Simulation summary

Compound; Symmetry; Case; Method; Work function [eV]; experiment
(110)-oriented C2 Ga1 Mn6 Si1 surface; Fm3̄m, cubic; -; r2SCAN meta-GGA; 3.7; -
Sc₄PtSi₄ (scandium platinum silicide); C2/m, monoclinic; (201̄) surface; r2SCAN meta-GGA; 3.0; -
(112)-oriented tetragonal molybdenum monoboride surface; -; -; r2SCAN meta-GGA; 4.8; -
niobium dioxide (NbO₂); P2₁/c, monoclinic; (011) surface; r2SCAN meta-GGA; 3.7; -
R8 Ge; R-3; (10-10) surface; r2SCAN meta-GGA; 4.8; Ge (cubic, Fd-3m): work function = 4.8 eV (300 K)
Mn₂RuAl₂Ge (manganese ruthenium aluminum germanide); P4/mmm, tetragonal; (110) surface; r2SCAN meta-GGA; 4.7; -
Ti₅Si (titanium silicide); R32, rhombohedral; (022̄1) surface; r2SCAN meta-GGA; 3.7; -
Ti-Pd-In compound Ti₂Pd₂In; P4/mbm, tetragonal; (210) surface; r2SCAN meta-GGA; 4.3; -
(331)-oriented Heusler Co₂TiGe surface; -; -; r2SCAN meta-GGA; 3.9; -
V4N5; I4/m; (100) surface; r2SCAN meta-GGA; 4.5; -
Y-Co-Ni-Zn compound YCo₂NiZn₂; Cmmm, orthorhombic; (100) surface; r2SCAN meta-GGA; 4.0; -
V8MoGe; P2/m; (12-3) surface; r2SCAN meta-GGA; 3.7; -